r²SCAN+rVV10 predicts that a Pca2_1 Hf0.5Zr0.5O2(001) ferroelectric capacitor with Si-terminated CoSi2(001) electrodes under short-circuit boundary conditions (8 cation planes thick, ordered alloy, fluorite-type CoSi2 strained to fit the film, abrupt single-domain model, polarization counted from cubic fluorite, with 1/2 O removed for each outermost cation at its top interface, polarized toward the top interface) (remark: not checked against measurements; the electrode is strained by up to 5.1%) has a Pz(film center)/Pz(bulk) of 97 %. rev-vdW-DF2 gives the reaction Ru(CH2CHCH2)2(cod)* → Ru(CH2CHCH2)(cod)* + CH2CHCH2* on Ru(0001) precovered with 1.9 CH2CHCH2 per nm² (1.59 nm² cell, cod: 1,5-cyclooctadiene) (remark: this method missed its lab check on clean surfaces' barriers; the path may rise further; a lower path may have been missed; only an estimate, as no saddle converged) a forward activation barrier from the adsorbed reactant of 0.37 eV. rev-vdW-DF2 predicts that an ordered monolayer of the carboxylic acid C7HF5O2 (R-COOH → RCOO* + H*, R = pentafluorophenyl, H* on a surface anion) on bare anatase TiO2(101) (2.07 molecules per nm², 2 per cell) (remark: not checked against measurements) has a reaction energy per molecule relative to the uncoated surface and gas-phase molecules (negative = favorable) of -1.63 eV and a grafting energy per unit area from the vapour onto the ungrafted surface (negative = favourable) of -3.4 eV/nm². hybrid DFT (HSE06) gives Sc on Al's site next to a vacancy of N in wurtzite AlN (P63mc) (charge +2, spin 1/2, about Cs symmetry, nucleus: Sc with 3 N at 2.01 to 2.06 Å, part of the defect and with the most spin) (remark: not checked against measurements) a ⁴⁵Sc quadrupolar coupling constant CQ of -29.1 MHz and an asymmetry parameter of the electric-field-gradient (EFG) tensor of 0.27. DFT-PBEsol gives the band of the Hf-O stretch of O bonded to Hf and Mo (mixed with the Mo-O stretch of O bonded to three Hf and Mo; the higher in wavenumber of 2 such; one mode per cell) at the reacting site after the step O-MoO2Cl* + H2O → O-MoO2(OH)* + HCl (earlier: MoO2Cl2 binds at O-H and loses Cl as HCl) on (-111) facet of monoclinic HfO2 hydroxylated to 2.3 terminal and 2.3 bridging OH sites per nm² (cell covering 1.3 square nanometres) (remark: not checked against measurements; the product may have lower forms) a per-cell infrared absorption intensity for light polarized normal to the surface of 57 km/mol. harmonic transition-state theory on r²SCAN+rVV10//rev-vdW-DF2 predicts that N2O(ads) → NO(ads) + N(ads) on Mo(110) at a N(CH3)2 precoverage of 4.5 nm⁻² (1.12 nm² of surface per periodic cell) (remark: the same calculation in rev-vdW-DF2 missed its lab check on clean surfaces' barriers; the layer rearranges into a higher form than its reference, and a lower one may exist; no saddle, as the path falls straight to the products) has a log10 of the reverse rate constant in s⁻¹ at 300 °C, per site at unit coverages of -11.7. ωB97M-V/SMD//B3LYP-D4 gives the reaction in which H2O2 in water oxidizes the silicon–germanium bond of the SiGe model cluster Si(GeH3)(SiH3)(OH)-GeH3 (3 more waters included explicitly, 1 mol dm⁻³ etchant, oxidation proceeds stepwise) (remark: this method missed its lab check) an electronic energy ΔE of the prereaction complex referenced to the free reactants of -37.0 kJ/mol, a ΔE_elec of TS1 (Si–O formation, H transfer) vs. separated reactants of 19.0 kJ/mol, a relative electronic energy of the adduct intermediate (separated reactants set to zero) of 16.9 kJ/mol, an electronic energy of the second transition state relative to the separated reactants (Ge-O forms, Si-Ge breaks, O-O breaks and 4 H transfers) of 42.5 kJ/mol and an electronic energy of the post-reaction complex with respect to the separated reactants of -487.6 kJ/mol. r²SCAN with semicore states predicts that an In atom (bonded to 5 O at 2.07 to 2.16 Å) in amorphous InGaO_x (In/Ga = 1/5) (pristine structure from quench run 6) (remark: such values missed their lab check, which had only other elements; a learned potential made the glass) has a C_Q (e²qQ/h) of ¹¹⁵In of 361 MHz. PBE0-D3(BJ)/SMD//B3LYP-D4 predicts that acid hydrolysis of the In–P bond in the InP cluster model In(OH)2(H2O)-PH2 by aqueous H3O⁺ (no added explicit waters, c(etchant) = 1 mol dm⁻³, via hydrolysis) (remark: this method missed its lab check; the change with temperature is unreliable; the metal has fewer neighbors than in many solids, so may react far more easily than its film; the metal may hold too few waters; with so few waters the barrier may be far off; ωB97M-V's barriers on metals are below measured ones) has a decadic logarithm of the Eyring–Polanyi rate per bond in s⁻¹ at 80 °C with etchant at 1 mol dm⁻³ of -1.7 and a decadic logarithm of the Eyring–Polanyi rate per bond in s⁻¹ at 160 °C with etchant at 1 mol dm⁻³ of 0.7. hybrid DFT (HSE06) gives a germanium–silicon defect pair (Ge_Zr–Si_Zr) in monoclinic ZrO2 (P21/c) (most favourable atomic arrangement for each defect charge) (remark: not checked against measurements) a relaxation volume for q = -2, EF at the VBM of 13.0 Å3, a charge-state -2 relaxation volume, Fermi level pinned to the conduction band edge of 14.1 Å3, a sensitivity of the defect formation energy to biaxial tensile strain in the (001) plane, charge state -2, electron chemical potential at the VBM of -91 meV/% and a strain derivative of the defect formation energy under uniaxial tension along [100], charge state -2, Fermi level at the VBM of -123 meV/%. harmonic transition-state theory on RPBE//rev-vdW-DF2 gives the elementary step SiCl4* + * → SiCl3* + Cl* on Rh(100) (remark: the saddle is mainly another motion than the bond's breaking; further bonds break past the saddle; the reactant is unbound in this method, so this means little) a log10 of the forward rate constant in s⁻¹ at 200 °C of 8.9, a log10 of the forward rate constant in s⁻¹ at 300 °C of 9.5 and a log10 of the forward rate constant in s⁻¹ at 400 °C of 9.9. DFT (r2SCAN) gives a silicon–hydrogen defect pair (Si_Y–H_i) in C-type Y2O3 (defect charge +2, Y site with CN = 6, host d(Y–O) = 2.25–2.33 Å) (remark: such values missed their lab check, which had only other elements) an Y 3d binding energy shift from the defect-free crystal in the initial-state approximation, for one atom 2.4 Å from the defect centre (lower value of 2 site types at this distance) of 0.68 eV, an initial-state chemical shift of the yttrium 3d binding energy, referenced to the perfect lattice, for the atom with the higher value of 2 distinct kinds lying 2.4 Å from the centre of the defect of 0.77 eV, an initial-state chemical shift of the yttrium 3d binding energy for one atom 2.6 Å from the centre of the defect, referenced to the perfect lattice of 0.90 eV, an initial-state chemical shift of the yttrium 3d binding energy for one atom 4.2 Å from the centre of the defect, referenced to the perfect lattice of 0.81 eV, an initial-state chemical shift of the yttrium 3d binding energy for one atom 4.6 Å from the centre of the defect, referenced to the perfect lattice of 0.44 eV and an initial-state chemical shift of the yttrium 3d binding energy for one atom 4.7 Å from the centre of the defect, referenced to the perfect lattice of 0.44 eV. RPBE//r²SCAN+rVV10 predicts that the etch reaction ScF3(s) + 3 HNMe2(g) → Sc(NMe2)3(g) + 3 HF(g) of bulk ScF3 (Pm-3m) (remark: only r2SCAN+rVV10 has a lab check's verdict) has an overall reaction energy per removed atom of 6.75 eV. r²SCAN on HSE06 geometries gives an aluminum–fluorine defect pair (Al_Ga–F_i) in alpha-GaN (charge 0, spin 1/2, about Cs symmetry, nucleus: N with 4 Ga at 1.92 to 1.96 Å, 2.79 Å from the atom with the most spin, mean of 2 alike) (remark: this charge is never the stable one) an e²Qq/h (¹⁴N) of -0.54 MHz and a spin-up minus spin-down electron count in the atom's Voronoi cell of 0.017 electrons. optB88-vdW//rev-vdW-DF2 predicts that the reaction H2* → 2 H* on Al-terminated RuAl(100) precovered with 3.7 N(CH3)2 per nm² (1.07 nm² of surface per periodic cell) (remark: the same calculation in rev-vdW-DF2 missed its lab check on clean surfaces' barriers; the layer has a lower arrangement that the search missed; counts from the reactant's rearranged layer) has a reverse reaction barrier with respect to separately adsorbed products of 1.26 eV, a TS energy vs. gas-phase reactant of 0.90 eV and a transition-state destabilisation relative to the clean surface, both energies referenced to the gas (positive = less stable) of 0.05 eV. transition-state theory with Eckart tunneling on ωB97M-V//ωB97X-D3(BJ) predicts that the protonolysis channel of the gas-phase RhCl3 + CH3C(O)OH reaction leading to Rh(CH3C(O)O)Cl2 + HCl (remark: this method missed its lab check on rates; a ground state's spin is unsure; needs a change of spin, so may be far slower; overstated, as the saddle lies below the reactants) has a log10 of the per-collision reaction probability for the singlet pathway at 100 °C in the high-pressure limit of -1.1, a log10 of the per-collision reaction probability for the singlet pathway at 200 °C in the high-pressure limit of -2.1, a log10 of the per-collision reaction probability for the singlet pathway at 300 °C in the high-pressure limit of -2.7 and a log10 of the per-collision reaction probability for the singlet pathway at 400 °C in the high-pressure limit of -3.1. LC-ωPBE-D3(BJ)/SMD//B3LYP-D4 gives the aqueous cleavage of the Si-Si bond of Si(OH)3-Si(SiH3)(GeH3)2 (a cluster model of SiGe) by water (3 further explicit waters, in pure water, associative path) (remark: this method missed its lab check; in ωB97M-V/SMD it lies below a neighboring minimum, so is no barrier from that side) a ΔG(TS3, H transfer) vs. separated reactants at 25 °C of 55.5 kJ/mol. rev-vdW-DF2 predicts that the band of the Ga-O stretch of OH bonded to Ga (one mode per cell) at the reacting site before the step O-SnMe3* + H2O → O-SnMe2(OH)* + CH4 (earlier: SnMe4 binds at O-H and loses Me as CH4) on amorphous InGaZnO4 surface carrying 6.9 × 10¹⁴ OH/cm² (cell covering 1.2 square nanometres) (remark: not checked against measurements; one small patch, and a learned potential made the glass) has a per-cell infrared absorption intensity for light polarized normal to the surface of 11 km/mol. hybrid DFT (HSE06) predicts that an aluminum–aluminum defect pair (Al_Ge–Al_Ge) in α-quartz GeO2 (charge -1, spin 1/2, about C1 symmetry, nucleus: Al with 4 O at 1.72 to 1.83 Å, part of the defect, 1.83 Å from the atom with the most spin, mean of 2 alike) (remark: the isotropic part lacks core polarization) has a principal ²⁷Al hyperfine coupling of smallest magnitude of -22.4 MHz, an intermediate-magnitude principal component of A(²⁷Al) of -26.0 MHz and a ²⁷Al principal hyperfine constant Aii (largest in magnitude) of -26.3 MHz. HISS predicts that an arsenic–hydrogen defect pair (As_Si–H_i) in 4H-SiC (P63mc) (cubic-like Si lattice site (k), N↑ − N↓ = 0 at charge +2 and 1 at charge +1 (moments in μB), local-minimum but not lowest-energy structure at charge +2) (remark: one charge is never the lowest (negative U); the pair isn't bound at some charges; from an extrapolated curve; such values missed their lab check) has a structural relaxation energy of the q = +1 state from the atomic positions of the q = +2 state of 3.08 eV. rev-vdW-DF2 gives the band of the antisymmetric N-H stretch of weakly hydrogen-bonded NH2 bonded to Si (2 modes per cell) at the reacting site after the step N-MoF5* + NH3 → N-MoF4(NH2)* + HF (earlier: MoF6 binds at N-H and loses F as HF; one surface proton had also moved) on (0001) face of beta-Si3N4 carrying 6.0 NH2 sites and 6.0 NH sites per nm² (cell covering 1.5 square nanometres) (remark: the product may have lower forms) a mean bond length ⟨r⟩ of the stretching bonds of 1.020 Å. harmonic transition-state theory on rev-vdW-DF2 predicts that the reaction Si3H8* → SiH3SiHSiH3* + H* on Co/Si-terminated CoSi(100) precovered with 1.9 (Cp) per nm² (1.56 nm² cell) (remark: this method missed its lab check on clean surfaces' barriers) has a log10 of the reverse rate constant in s⁻¹ at 300 °C, per site at unit coverages of 5.9 and a common logarithm of the reaction probability per surface collision from the gas phase at 300 °C, layer blocking not included of 0.0. PBEsol on HSE06 geometries predicts that a hafnium–vacancy defect pair (Hf_La–V_La) in hexagonal La2O3 (charge +1, spin 1/2, about C1 symmetry, nucleus: La with 7 O at 2.26 to 2.81 Å, 3.35 Å from the atom with the most spin) (remark: a lower, rearranged state exists; the isotropic part lacks core polarization) has an isotropic hyperfine constant a_iso of ¹³⁹La of 9.28 MHz and an anisotropic HF constant b of ¹³⁹La (defined by A∥ = a + 2b) of 14.9 MHz. transition-state theory with Eckart tunneling on ωB97M-V//ωB97X-D3(BJ) predicts that Ni(CH2CHCH2)2 + HI → Ni(CH2CHCH2)I + CH3CHCH2 (gas-phase protonolysis) (remark: this method missed its lab check on rates) has a common logarithm of the limiting high-pressure reaction probability per collision at 100 °C of -6.4, a common logarithm of the limiting high-pressure reaction probability per collision at 200 °C of -5.8, a common logarithm of the limiting high-pressure reaction probability per collision at 300 °C of -5.4 and a common logarithm of the limiting high-pressure reaction probability per collision at 400 °C of -5.2. DFT (r2SCAN) gives an extra Be atom in amorphous Ta50Si20N30 (relaxed from the largest voids, mean over sites) (remark: this method missed its lab check; a learned potential made the glass; single hops understate the barrier to diffusion) an energy barrier of the most facile single hop of 0.98 eV and a saddle-point energy of the lowest-barrier hop relative to bulk Be of 1.15 eV. PBEsol on HSE06 geometries gives a lanthanum–tantalum defect pair (La_Zr–Ta_Hf) in HfZrO4 (Pc) (polar orthorhombic phase, Hf and Zr in alternate (001) planes, charge +1, spin 1/2, about C1 symmetry, nucleus: Hf with 7 O at 2.01 to 2.33 Å, 2.08 Å from the atom with the most spin) (remark: a lower, rearranged state exists) a spin-up minus spin-down electron count in the atom's Voronoi cell of -0.007 electrons. DFT (r2SCAN) predicts that a Ga atom (bonded to 4 O; to 5 O without the defect; 2.18 Å from the defect) at an O vacancy (charge +2; the missing O was bonded to 3 In and 1 Ga; nearest metals In at 2.1 Å, Ga at 2.2 Å, In at 2.3 Å, In at 2.6 Å and Ga at 3.4 Å) in amorphous InGaO_x (In/Ga = 1/1) (remark: such values missed their lab check; a learned potential made the glass) has a nuclear quadrupole coupling constant C_Q of ⁷¹Ga of 19.2 MHz and an EFG tensor asymmetry of 0.76. DFT (r2SCAN) gives an added Ni atom in a-AlN (net charge +1, mean of per-cell minimum-energy sites) (remark: this method missed its lab check; a learned potential made the glass) a shortest interatomic distance from Ni of 1.82 Å. PBEsol ΔSCF on r²SCAN+rVV10 geometries gives a Si atom (in Cl3Si; bonded to 3 Cl, and to O of the surface) of reacted SiCl4 (split into Cl3Si (on O) and Cl (on In)) on bare bixbyite In2O3(111) (coverage 0.56 per nm²) (remark: not checked against measurements; other products may be lower) a Si 2p3/2 core-level shift with respect to Si bound to 4 Cl atoms in gaseous SiCl4 of -1.42 eV. r²SCAN ΔSCF predicts that a Ta atom (bonded to 1 O at 2.02 Å and 5 N at 2.06 to 2.22 Å; bonded to the added O; 2.3 Å into the electrode from the electrode's outer plane) at interstitial O (3.4 Å into the electrode from the electrode's outer plane) in a stack of TaN(001)/m-HfO2(001)/TaN(001) MIM structure (remark: atoms' shifts narrowly missed their lab check; one small model of the interface; the stack has a lower, rebuilt form; includes a wider rearrangement of the stack) has a Ta 4f binding energy shift with respect to the same atom without the defect of 0.69 eV. DFT (r2SCAN) gives a Ga atom (bonded to 4 O; 3.79 Å from the defect) at an O vacancy with one H 2.2 Å away (charge -1; as H on metal; the missing O was bonded to 2 Ga and 1 Zn; the metals nearest to the vacant site are Ga at 1.2 Å, Zn at 1.9 Å, Ga at 2.4 Å, Ga at 2.7 Å and Zn at 3.1 Å) in amorphous GaZnO_x (Ga/Zn = 2/1) (remark: such values missed their lab check; a learned potential made the glass; metals trap two of the electrons) a nuclear quadrupole coupling constant C_Q of ⁷¹Ga of 19.6 MHz and an EFG tensor asymmetry of 0.49. PBE0-D3(BJ)//ωB97X-D3(BJ) gives the exchange reaction Nb(CH3O)5(g) + AlCl3(g) → Nb(CH3O)4Cl(g) + Al(CH3O)Cl2(g) (remark: not checked against measurements) a ΔH_rxn at 298 K of -21.6 kJ/mol.